Computed values

We ran PBEsol on Ba<sub>2</sub>Lu<sub>2</sub>Se<sub>5</sub> in #46 and found that its CBM effective mass is 0.37 m_0.
We ran PBEsol on Ba2PbTe3 in P-3m1 (+2% biaxial strain in the (0001) plane) and found that its CBM effective mass is 0.25 m_0.
We ran r²SCAN+D3(BJ) on In2Al2STe3 in P3m1 and found that its CBM effective mass is 0.20 m_0.
We ran rVV10 on BTe<sub>3</sub>O<sub>3</sub>F<sub>15</sub> in #176 and found that its CBM effective mass is 1.15 m_0.
We ran r²SCAN+D3(BJ) on C<sub>30</sub>H<sub>20</sub> in #2 (remark: doubtful: the cell isn't fully relaxed) and found that its CBM effective mass is 5.20 m_0.
When Ga<sub>5</sub>N<sub>3</sub>As<sub>2</sub> in #5 is calculated with r²SCAN, the CBM effective mass is 0.09 m_0.
When BaGaBO<sub>4</sub> in #62 is calculated with TASK, the CBM effective mass is 0.49 m_0.
We ran PBEsol on InAl<sub>5</sub>As<sub>5</sub>Sb in #8 (on the lattice of InAl5P5Sb) (remark: doubtful) and found that its CBM effective mass is 0.30 m_0.